Formula, Space group, System, Functional, Remark, E_surf [J m-2]
Ag2SiTe4Zn, "I-42m, No. 121", (001) face, r²SCAN+rVV10, -, 0.41
strontium vanadate fluorapatite (Sr5V3O12F), -, (10-12) face, r2SCAN meta-GGA, -, 0.78
CdMgO4Zn2, "Pmn2_1, No. 31", (210) face, r2SCAN meta-GGA, -, 1.11
K2S2Te, "Cmc2_1, No. 36", (221) face, r²SCAN+rVV10, -, 0.36
Li2Ga7, Cm, (010) surface, r2SCAN meta-GGA, -, 0.95
Sb2OTe2, P4/nmm, (101) surface, r²SCAN+rVV10, perhaps lowered by a distortion, 0.17
ordered Mg0.2Hg0.8Te, "I-4, No. 82", (132) face, r²SCAN+rVV10, -, 0.30
strontium zirconium selenide, "Pnma, No. 62", (101) face, r2SCAN meta-GGA, -, 0.30
KLi2P, "P6/mmm, No. 191", (10-12) face, r2SCAN meta-GGA, -, 0.33
HgTe4Y5, "I4/m, No. 87", (110) face, r²SCAN+rVV10, -, 0.76
ZnGaAlO4, Imma, (001) surface, r2SCAN meta-GGA, -, 1.44
tin diselenide, "I-42d, No. 122", (103) face, r²SCAN+rVV10, -, 0.53